DFT results

MACE-MPA-0 (machine-learned potential) run on magnesium aluminum oxide spinel [Fd3̄m], uniaxially strained by +2.4% along [111] finished: strain-induced change in total energy = 5.750 meV atom⁻¹, uniaxial stress (tension positive) = 7.908 GPa
r2SCAN run on VNb₂ [I4/mmm], keeping the VW₂ lattice finished: density of states within about 0.2 eV of the Fermi energy = 1.358 states/eV per atom, average electron speed at the Fermi level = 4.522 10⁵ m/s, directionally averaged bare plasma frequency = 8.137 eV, intraband plasma frequency ωp (E ∥ ab) = 8.422 eV, ρ × λ (directional average) = 4.148 10⁻¹⁶ Ω m², ρλ figure of merit for basal-plane transport = 3.816 10⁻¹⁶ Ω m²